Calculated properties

| Formula | Space group | Method | Density of states within about 0.4 eV of the Fermi level [states/eV per atom] | Shear modulus (Hill average) [GPa] | Young's modulus (Hill average) [GPa] | Highest zone-centre vibration of the computed cell [cm⁻¹] | Energy of mixing from V2Pd and W2Pd in the P4/nmm structure [meV/atom] | Poisson's ratio (Hill average) |
|---|---|---|---|---|---|---|---|---|
| V5W3Pd4 | I4mm | GGA-PBEsol | 0.810 | 30.56 | 87.72 | 321.6 | 35.17 | 0.435 |